Simulation summary

compound, space group, functional, resistivity rise at 300 K [% per K], resistivity at 77 K [μΩ cm], resistivity of 8nm wire along best of three axes at 300 K [μΩ cm], current weighted mean free path at 300 K [nm], Drude lifetime at 300 K [fs], electronic thermal conductivity by Wiedemann Franz at 300 K [W/(m K)]
TiPt5Ga, P4/mmm, PBEsol+SOC, 0.35, 2.9, 28, 16, 23, 45
MgPtZn₂, I4/mmm, PBEsol+SOC, 0.35, 1.5, 19, 17, 16, 94
PdTe2, P-3m1, PBEsol+SOC, 0.35, 4.2, 37, 7.4, 8.2, 35
RhGe4, P3121, r2SCAN, 0.36, 20, 92, 3.2, 7.3, 6.1
Y2RhSi3, P63/mmc, r2SCAN, 0.38, 4.4, 65, 11, 17, 21
Co₂AlSi₂, P3̄m1, r2SCAN, 0.42, 0.58, 22, 18, 28, 87
WMo, Cmmm, r2SCAN, 0.38, 0.62, 14, 16, 15, 140
4H hexagonal Ag, -, r2SCAN, 0.35, 0.38, 9.4, 46, 30, 380
TiNb₃Ir₄, P4/mmm, PBEsol+SOC, 0.35, 6.2, 35, 3.6, 4.6, 23
Ir₄SiP, P4/mmm, r2SCAN, 0.37, 1.1, 14, 11, 10, 110
ScRhSi, Pnma, r2SCAN, 0.38, 5.5, 46, 6.4, 15, 16
La3Se4, I-43d, r2SCAN, 0.34, 75, 380, 0.91, 3.4, 2.1
Hf₂SnC MAX phase, P6₃/mmc, r2SCAN, 0.38, 2.5, 24, 9.6, 11, 47
La₃Ta₂N₆, I4/mmm, PBEsol+SOC, 0.39, 11, 70, 5.6, 8.8, 9.5
YNi₆Si₄, P6̄m2, r2SCAN, 0.39, 2.9, 25, 7.8, 16, 30
Ta₃Ga₂, P4/mbm, r2SCAN, 0.36, 2.9, 23, 11, 18, 42
hexagonal Ti₅Si₃, -, r2SCAN, 0.39, 4.9, 38, 4.8, 16, 16
ScGe₂, I4₁/amd, r2SCAN, 0.36, 3.7, 31, 5.8, 7.8, 30
TaW, Cmmm, r2SCAN, 0.36, 1.1, 15, 10, 11, 96
Au₃TiTe₄, P4̄3m, PBEsol+SOC, 0.35, 24, 140, 3.0, 7.6, 6.6
IrAl₄Ge, I4₁/amd, PBEsol+SOC, 0.38, 2.4, 45, 11, 13, 41
Sr₃Al₂Ge₂, Immm, r2SCAN, 0.36, 10, 57, 7.7, 14, 11
Lu₃NiGa₅, P6̄2m, r2SCAN, 0.36, 4.5, 42, 11, 19, 26
YPt5Al2, I4/mmm, PBEsol+SOC, 0.35, 2.4, 39, 21, 27, 57
NbPSe, Immm, r2SCAN, 0.39, 6.3, 59, 4.7, 10, 13
YPdGa2, Cmcm, r2SCAN, 0.35, 4.1, 39, 7.4, 11, 32
TaO, Pm3̄m, r2SCAN, 0.38, 2.9, 38, 6.6, 8.3, 36
Ta₄CoP, P4/mcc, r2SCAN, 0.36, 17, 120, 3.5, 11, 6.8
Nb₂Se, C2/m, r2SCAN, 0.36, 16, 110, 2.7, 7.4, 6.7
Ni₂PdSb₆, P3̄1m, PBEsol+SOC, 0.35, 4.1, 37, 12, 18, 34
LaPtGe, I41md, r2SCAN, 0.34, 26, 130, 2.2, 4.5, 6.1
Hf₃Ge₂, P4/mbm, r2SCAN, 0.35, 8.0, 55, 4.1, 9.2, 16